r2SCAN+rVV10 gives Y₆As₂Te₃S (No. 12) a cell volume per atom of 26.0 A^3/atom.
r²SCAN gives DyTm₂N₃ (No. 164) a cell volume per atom of 14.0 A^3/atom.
r²SCAN gives ScZn5 (P6/mmm) a cell volume per atom of 15.6 A^3/atom.
r²SCAN predicts that Pd8Al2Bi (Cm) has a cell volume per atom of 16.0 A^3/atom.
r²SCAN gives Sc₄Ru₃Si (No. 123) a cell volume per atom of 16.6 A^3/atom.
r²SCAN predicts that Sr₂NiPt (No. 38) has a cell volume per atom of 26.7 A^3/atom.
r²SCAN gives Ca₂MnAu₄Ga₃ (No. 115) a cell volume per atom of 20.4 A^3/atom.
r²SCAN gives CaBi2ScO6 (R3) a cell volume per atom of 14.5 A^3/atom.
r²SCAN predicts that Ti₂CrNi (No. 123) has a cell volume per atom of 13.7 A^3/atom.
r²SCAN gives CeAuZn (No. 62) a cell volume per atom of 21.9 A^3/atom.
r²SCAN gives HfPt9Zn2 (P4/mmm) a cell volume per atom of 15.2 A^3/atom.
r2SCAN+rVV10 predicts that Ba₄Bi₂O (No. 11) has a cell volume per atom of 38.9 A^3/atom.